Compound	Space group	Functional	Result
Pd₉MgSb₂	P4/mmm, #123	DFT (r2SCAN)	interband ε2 (3 eV) 12; interband ε2 (5 eV) 6.0
C₁₁H₁₇ClPd	P-1, #2	r2SCAN+rVV10	energy above hull 97 meV/atom; cohesive energy 4.46 eV/atom; density 1.94 g/cm³